Simulation summary

At the transition-state theory on HSE06-D3(BJ)//r2SCAN+rVV10 level, the reaction SiH3Cl(g) → SiH2Cl* + H* (dissociative adsorption; SiH2Cl goes to the Si rest atom and H to the Si adatom) at an adatom and the nearest rest atom (bare Si and bare Si) on clean Si(111)-2×2 with adatoms (slab area 1.54 nm² per cell) (remark: r2SCAN+rVV10 missed its lab check on barriers) shows a base-10 log of the elementary-step rate constant, in s⁻¹, from the adsorbed initial state at 800 °C of 8.9 and a base-10 log of the elementary-step rate constant, in s⁻¹, from the adsorbed initial state at 1000 °C of 9.2.

According to transition-state theory on r2SCAN+rVV10, the reaction O-Si(nPr)Cl2* + H2O → O-Si(nPr)Cl(OH)* + HCl (co-reactant's ligand exchange; following O-H* + Si(nPr)Cl3 → O-Si(nPr)Cl2* + HCl; the grafted Si is bonded to one O of the surface) on α-cristobalite SiO2(101) terminated by 4.9 non-geminal single silanol groups per nm² (periodic surface cell, 1.63 nm²) (remark: this method missed its lab check on barriers) has a log10[k(300 °C)/s⁻¹], starting from the adsorbed state of 6.1 and a log10[k(400 °C)/s⁻¹], starting from the adsorbed state of 7.0.